Calculated properties

1. ZnGaAlSe3Te (P1): DFT (PBEsol) orientationally averaged effective hole mass (harmonic average) 0.286 m_e, arithmetic mean of the Voigt and Reuss shear moduli 23.86 GPa, isotropic Young's modulus in the Voigt–Reuss–Hill (VRH) scheme 59.69 GPa, Poisson's ratio from the Hill-averaged bulk and shear moduli 0.251, polycrystalline P-wave velocity 3.802 km s⁻¹
2. strontium lead selenide (Sr3PbSe4) (Pmmm): DFT (PBEsol) orientationally averaged effective hole mass (harmonic average) 0.394 m_e, arithmetic mean of the Voigt and Reuss shear moduli 27.89 GPa, isotropic Young's modulus in the Voigt–Reuss–Hill (VRH) scheme 69.94 GPa, Poisson's ratio from the Hill-averaged bulk and shear moduli 0.254, polycrystalline P-wave velocity 3.908 km s⁻¹
3. ZrTi3N4O2 (Cm): DFT-LDA orientationally averaged effective hole mass (harmonic average) 0.350 m_e
4. HSbS2 (C2/m): BEEF-vdW (remark: doubtful) orientationally averaged effective hole mass (harmonic average) 1.166 m_e
5. NaGaGeSe4 (I-4): vdW-DF3-opt2 orientationally averaged effective hole mass (harmonic average) 0.814 m_e
6. GaB2N2P (I-4m2): DFT (PBEsol) orientationally averaged effective hole mass (harmonic average) 0.329 m_e, arithmetic mean of the Voigt and Reuss shear moduli 164.6 GPa, isotropic Young's modulus in the Voigt–Reuss–Hill (VRH) scheme 393.2 GPa, elastic stiffness constant C11 450.2 GPa, elastic stiffness constant C12 38.41 GPa
7. K2CsOBr (P4/mmm): DFT (PBEsol) (remark: doubtful) orientationally averaged effective hole mass (harmonic average) 0.735 m_e
8. AgLaF4 (P4/mmm): DFT-LDA (remark: doubtful) orientationally averaged effective hole mass (harmonic average) 5.317 m_e
9. Rb3AuSeS (R3c): r2SCAN meta-GGA (remark: doubtful) orientationally averaged effective hole mass (harmonic average) 4.785 m_e
10. scandium niobium oxide (ScNbO4) (C2/m): DFT (PBEsol) (remark: doubtful) orientationally averaged effective hole mass (harmonic average) 5.799 m_e
11. Li-Ti-Ru-Bi compound LiTiRuBi (F-43m): AM05 orientationally averaged effective hole mass (harmonic average) 0.767 m_e
12. ordered ZnSe0.5Te0.5 (P3m1): DFT-LDA orientationally averaged effective hole mass (harmonic average) 0.178 m_e